Calculated properties

La3Ag2In7 [R-3m] by r2SCAN => resistivity times mean free path along worst axis 32.5 ×10⁻¹⁶ Ω m²
CsAg2CeF8 [I422] by r2SCAN => mean spins with what they induce (Ag) 0.50 μB
WPd4Pt [P2/m] by r2SCAN => states at Fermi level with spin-orbit coupling 0.71 per eV per atom
Tb$_5$Au$_2$Bi [#140] by r2SCAN => electrons outside the atoms per formula unit 0.10
ZrTi5Ru6 [Immm] by r2SCAN => elastic constant (C11) 359 GPa, elastic constant (C12) 119 GPa, elastic constant (C13) 186 GPa, elastic constant (C22) 426 GPa, elastic constant (C23) 117 GPa, elastic constant (C33) 359 GPa
Eu$_4$CmO(BO$_3$)$_3$ [#8] by r2SCAN => energy of formation -3.08 eV/atom
CaYPS [R3m] by r²SCAN with spin–orbit coupling => r2SCAN gap with the coupling 0.87 eV
Ba$_3$ScBi$_3$ [#14] by r²SCAN+rVV10 shifted to the HSE06 gap => refractive index at 589 nm (along b) 3.52, refractive index at 589 nm (at 48° from a) 3.63, refractive index at 589 nm (at 39° from c) 4.00
ScAu$_5$ [#12] by r2SCAN => calculated band gap 0.00 eV
olivine-type Ca$_2$SnS$_4$ by r²SCAN+rVV10 => electrons per atom (filled shells, Sn 5s) 1.1, band centre from the valence band top (filled shells, Sn 5s) -7.87 eV, electrons per atom (filled shells, Sn 5p) 2.0, electrons per atom (filled shells, S 3p) 5.0, band centre from the valence band top (filled shells, S 3p) -1.41 eV
Rb$_4$NiSbCl$_{12}$ [#65] by r²SCAN+U+rVV10 => effective density of valence states at 300 K 2.4e+20 per cm³, distance to the next valence band of its spin 0.16 eV, distance to the valence top of the other spin 0.27 eV
orthorhombic UCs2Br2F4 [#71] by r²SCAN+U => calculated least direct gap 2.37 eV, calculated band gap with spin-orbit coupling 2.26 eV